Computed values

interface between CuTi and amorphous HfO2 | DFT (r2SCAN) (remark: a learned potential made the glass; this method failed a lab check: effective work function on HfO₂) | effective metal work function: 3.696 eV
interface between crystalline W3MoC4 and amorphous Al2O3, with 7 interfacial O atoms per nm² | DFT (r2SCAN) (remark: a learned potential made the glass; this method failed its lab check) | effective metal work function: 4.507 eV
interface between crystalline NbZrN2 and amorphous ZrO2, with 2 interfacial O atoms per nm² | DFT (r2SCAN) (remark: a learned potential made the glass; this method failed its lab check) | effective metal work function: 4.004 eV
interface between BiHf and amorphous ZrO2 | DFT (r2SCAN) (remark: a learned potential made the glass; this method failed a lab check: effective work function on HfO₂) | effective metal work function: 3.655 eV
interface between crystalline Hf3AlN4 and amorphous ZrO2, with 2 interfacial O atoms per nm² | DFT (r2SCAN) (remark: a learned potential made the glass; this method failed its lab check) | effective metal work function: 3.497 eV
interface between Cu3Lu and amorphous ZrO2 | DFT (r2SCAN) (remark: a learned potential made the glass; this method failed a lab check: effective work function on HfO₂) | effective metal work function: 3.724 eV
In3Mo on amorphous Al2O3 | DFT (r2SCAN) (remark: a learned potential made the glass; this method failed a lab check: effective work function on HfO₂) | effective metal work function: 3.942 eV
interface between largely disordered Tc3Ba and amorphous Al2O3, with 7 interfacial O atoms per nm² | DFT (r2SCAN) (remark: a learned potential made the glass; this method failed its lab check) | effective metal work function: 3.113 eV